Simulation summary

1. otherwise hydrogen-covered silicon (110) face, band of the Si-H stretch of SiH bonded to three Si (2 modes per cell) beside the reacting site before the step SiH2Cl2(g) → SiH2Cl* + Cl* (at two bonded surface atoms (bare Si and bare Ge)), supercell cross-section 1.3 nm²: rev-vdW-DF2 (remark: not checked against measurements) infrared band strength per cell for out-of-plane polarisation 24 km/mol
2. aqueous Sn-O scission with OH⁻ as the etching species (Sn(OH)₃-OSn(OH)₃ cluster for SnO₂), 6 additional explicit water molecules, 1 M etchant, hydrolysis: ωB97M-V/C-PCM//B3LYP-D4 (remark: this method missed its lab check; the change with temperature is unreliable; the metal has fewer neighbors than in many solids, so may react far more easily than its film; the metal may hold too few waters; ωB97M-V's barriers on metals are below measured ones; forms with a further bridge, which can be much lower, were left out) log₁₀(k_TST/s⁻¹) per bond (80 °C, [etchant] = 1 M) 7.4
3. thermal ALD recipe for Ni₂Al₃ that doses nickel 2,4-pentanedionate (Ni(acac)2), Al(CH₃)₃ and H₂ in that order onto the Al-terminated Ni₂Al₃(101̄1) substrate, doses: 10 Pa for 2 s then 100 Pa for 10 s then 100 Pa for 10 s, with 5 s purges, acac: acetylacetonate: a mean-field microkinetic model on RPBE//rev-vdW-DF2 (worse than guessing on published processes) (remark: this model missed its lab check; the precursor already loosens a ligand as it lands; the model has no sink for the precursor's carbon, so any that stays limits growth; saturation is unsure, as dense layers rebuild the surface; no growth of Ni2Al3, with solid C favoured; that may be false, as this functional puts deposition too far uphill) net Al GPC at 200 °C 0.00 atoms/nm², net Ni GPC at 200 °C 0.00 atoms/nm²
4. α-cristobalite SiO2(101) with 4.9 single silanols per nm², band of the O-H stretch of OH bonded to Si (one mode per cell) at the reacting site after the step O-HfI3* + H2O → O-HfI2(OH)* + HI (earlier: HfI4 binds at O-H and loses I as HI), 1.6 nm² cell: DFT (PBEsol) (remark: not checked against measurements; the product may have lower forms; rough, from few k-points) total in-plane IR intensity per cell (both components added) 420 km/mol
5. β-Si3N4(0001) with 6.0 NH2 and 6.0 NH per nm², reaction N-H* + SnCl4 → N-SnCl3* + HCl (first ligand exchange), 1.50 nm² cell: HSE06-D3(BJ)//r2SCAN+rVV10 with a ωB97M-V cluster correction (remark: not checked against measurements) net energy change from isolated reactants to isolated products 0.03 eV, reaction energy ΔEr before product desorption, referenced to the separated reactants -0.03 eV, energy cost of releasing the product molecule from the surface into the gas phase 0.06 eV
6. splitting of RhCl(CO)₂* into RhCl(CO)* and CO* on the (211) face of rhodium with preadsorbed boron at 10.3 × 10¹⁴ cm⁻², cell cross-section 1.07 nm^2: harmonic transition-state theory on r2SCAN+rVV10//rev-vdW-DF2 (remark: the same calculation in rev-vdW-DF2 missed its lab check on clean surfaces' barriers; the slab's lower magnetic state isn't used; may be too fast, as any rise to the separated fragments isn't counted) common logarithm of the reaction probability per molecule striking the surface from the gas at 300 °C 0.0
7. ferroelectric orthorhombic hafnium dioxide, Zr_Hf defect, charge -1, spin 1/2, about C1 symmetry, nucleus: O with 3 Hf at 2.03 to 2.16 Å, 3.54 Å from the atom with the most spin: HSE06 hybrid DFT (remark: the electron may be partly the host's own) ¹⁷O Fermi contact term -21.8 MHz, axial component of the ¹⁷O hyperfine tensor, (A∥ − A_iso)/2 -3.78 MHz, oxygen-17 quadrupole coupling constant (QCC) 1.85 MHz, quadrupole asymmetry parameter 0.47, local spin population from Voronoi analysis 0.054 electrons, spin-up minus spin-down s occupation in the atom's PAW sphere 0.002 electrons
8. diffusion of the Si vacancy along the coincidence interface of Si-terminated CoSi2(111) with N-terminated wurtzite AlN(000-1), matched at 9:13 surface cells, rotated by 13.9°, AlN strained by 0.7% and 0.7%: r2SCAN meta-GGA (remark: this method missed its lab check; an idealized interface) Em along [1̄01] 1.90 eV, Em along [12̄1] 1.90 eV, excess migration barrier over bulk for the easiest direction -0.01 eV, migration barrier in the easiest direction minus the bulk's, plus the segregation energy -1.99 eV
9. monoclinic gallia, nearest-neighbor F_O–V_Ga pair, with the Ga site 4-coordinated by O (⟨d⟩ = 1.84 Å) and the O site 3-coordinated by Ga (⟨d⟩ = 1.91 Å), net spin moment 1 μ_B at q = -1, 0 μ_B at q = -2, q = -1 metastable: r2SCAN meta-GGA (remark: from an extrapolated curve; such values missed their lab check) structural relaxation energy of the q = -1 state from the atomic positions of the q = -2 state 0.60 eV, Huang–Rhys factor in charge state -1, starting from the geometry of charge state -2 14
10. interstitial O near the interface of amorphous HfO2 on monolayer WS2, 0.1 Å into the monolayer WS2 from interface 1, bonded to 1 S at charge 0, bonded to 1 H + 1 Hf at charge -2: HISS (remark: one site in one model; a metastable level in HSE06; the defect moves or rebonds away from this site; the same calculation in HSE06 missed its lab check) ε(-1/-2) − E_VBM (monolayer WS₂) 0.39 eV
11. solid Fe(C17H29)(C7H19Si2) (C17H29 has SMILES CC(C)(C)c1cc(C(C)(C)C)[c-](C(C)(C)C)c1, C7H19Si2 has SMILES C[Si](C)(C)[CH-][Si](C)(C)C), P21/c molecular crystal with 4 formula units in the primitive unit cell: rev-vdW-DF2 (remark: this method missed its lab check on differences between like compounds; this functional's sublimation energies depend on the pseudopotentials) energy of sublimation in the static-lattice approximation 141.8 kJ mol⁻¹, approximate solid-to-gas enthalpy change at 298 K (static energy change − 2RT) 136.9 kJ mol⁻¹, ΔE (crystal → unrelaxed gas-phase molecules) 145.3 kJ mol⁻¹, ΔE_relax (isolated molecule, crystal geometry → optimized geometry) -3.5 kJ mol⁻¹
12. the reaction MoF5* → MoF4* + F* on Si-terminated tetragonal MoSi2(112) precovered with 6.5 Cl per nm², 1.24 nm² cell: harmonic transition-state theory on RPBE//rev-vdW-DF2 (remark: the surface itself rearranges; the layer rearranges into a higher form than its reference, and a lower one may exist; may include a further rebuilding of the surface; may be too fast, as any rise to the separated fragments isn't counted) log10(k1/s⁻¹), forward step, T = 200 °C -3.3, log10(k1/s⁻¹), forward step, T = 300 °C -0.8, log10(k1/s⁻¹), forward step, T = 400 °C 0.9, log10 of the unblocked reaction probability per gas-surface encounter at 300 °C (no blocking by the layer) -18.3